First-principles data

formula	system	functional	remark	result
amorphous SiO2 with a surface OH concentration of 4.1 × 10¹⁴ cm⁻²	etch step (*O)2SiF(OH) + HF(g) + H2O(g) → (*O)2SiF2 + H2O(g) + H2O(g) (HF replacing OH, with H2O as the proton's relay), at a site where one Si atom starts bonded to F at 1.59, O at 1.59, O at 1.61, O at 1.63 Å, 1.45 nm² cell	RPBE//r2SCAN+rVV10	not checked against measurements; one patch of a glass that a learned potential made; one site of one small amorphous model; the reference surface relaxed to a lower form; the surface is metastable, as it has a lower form	coadsorption energy of the two molecules before reaction (negative = bound) -0.53 eV; reaction energy at infinite separation of both reactants and products -0.17 eV
Si(100)-(2×1), with one H on each dimer atom	etch step (*O)(*Si)(*SiH)SiF + HF(g) + H2O(g) → (*Si)(*SiH)SiF2···*OH + H2O(g) (HF adding across the Si-O back bond, with H2O as the proton's relay; O inserted in one of its back bonds), 1.18 nm² cell	r2SCAN+rVV10	not checked against measurements	coadsorption energy E_coads of both reactant molecules (negative = bound) -0.97 eV; energy of reaction for infinitely separated reactants and products 0.35 eV; overall reaction energy at the best site identified (reactants and products both separated) 0.10 eV; reaction energy from separated reactants to adsorbed products -0.45 eV
β-Si3N4(0001) (NH2: 6.0 nm⁻², NH: 6.0 nm⁻²)	etch step (*N)2(*NH)GeF + HF(g) + H2O(g) → (*N)2GeF2···*NH2 + H2O(g) (HF adding across the Ge-N back bond (to *NH), with H2O as the proton's relay; Ge in place of the reacting Si atom), 1.50 nm² cell	RPBE//r2SCAN+rVV10	not checked against measurements	coadsorption energy E_coads of both reactant molecules (negative = bound) -0.62 eV; energy of reaction for infinitely separated reactants and products 0.45 eV; reaction energy from separated reactants to adsorbed products 0.25 eV; E_des of the gaseous product 0.20 eV